Computed values

Task: estimate the PBEsol on r²SCAN geometries result for one impact of a neutral 14.3 eV Xe atom on uncovered Pt(111) substrate (angle to normal: 45°, impact parameters: 1.69 Å and 0.41 Å (two top-layer Pt atoms), slab temperature: 0 K, time: at max. force on projectile) (remark: not checked against measurements; one trajectory, not a mean).
Answer: potential energy (relative to the slab at rest and the projectile far away) 3.21 eV

Q: What does DFT (r2SCAN) give for one impact of a neutral 25 eV He atom on bare W(100) (incident along the normal, on a line that passes 1.29 Å from W at the top and 1.64 Å from W at the top, slab at 0 K, at the moment of the greatest force on the projectile) (remark: not checked against measurements; one trajectory, not a mean)?
A: The potential energy (relative to the slab at rest and the projectile far away) is 18.21 eV.

Q: What does PBEsol on r²SCAN geometries give for one impact of a neutral 56 eV Ar atom on graphite(0001) (incident along the normal, aimed at a point 0.1 Å from the highest C atom, on a line that passes 0.10 Å from C at the top and 1.36 Å from C at the top, slab at 0 K, at the moment of the greatest force on the projectile) (remark: not checked against measurements; one trajectory, not a mean)?
A: The potential energy (relative to the slab at rest and the projectile far away) is 22.82 eV.

Task: estimate the RPBE on r²SCAN geometries result for one impact of a neutral 35 eV Ar atom on bare Cu(111) (incident along the normal, on a line that passes 0.71 Å from Cu at the top and 1.90 Å from Cu at the top, slab at 0 K, at the moment of the greatest force on the projectile) (remark: not checked against measurements; one trajectory, not a mean).
Answer: potential energy (relative to the slab at rest and the projectile far away) 19.47 eV

Task: estimate the DFT (r2SCAN) result for one impact of a neutral 50 eV Ar atom on amorphous SiO2 with 1.4 free OH groups per nm² (incident at 75° from the normal, on a line that passes 1.57 Å from O 0.6 Å below the top and 1.87 Å from O 0.4 Å below the top, slab at 0 K, at the moment of the greatest force on the projectile) (remark: not checked against measurements; one trajectory, not a mean; a learned potential made the glass).
Answer: potential energy (relative to the slab at rest and the projectile far away) 5.33 eV

Q: What does DFT (r2SCAN) give for one impact of a neutral 5 eV H atom on clean Si(100)-p(2×2) with buckled dimers (normal incidence, aimed 0.1 Å from the topmost Si atom, impact parameters 0.10 Å to top-layer Si and 1.82 Å to Si lying 1.4 Å below the top, slab temperature 0 K, at maximum force on the projectile) (remark: not checked against measurements; one trajectory, not a mean)?
A: The potential energy (relative to the slab at rest and the projectile far away) is 4.74 eV.

Q: What does r²SCAN+rVV10 on r²SCAN geometries give for one impact of a neutral 35 eV Ar atom on bare monoclinic HfO2(-111) (incident along the normal, aimed at a point 0.1 Å from the highest atom, which is O, on a line that passes 0.10 Å from O at the top and 1.82 Å from Hf 0.9 Å below the top, slab at 0 K, at the moment of the greatest force on the projectile) (remark: not checked against measurements; one trajectory, not a mean)?
A: The potential energy (relative to the slab at rest and the projectile far away) is 14.71 eV.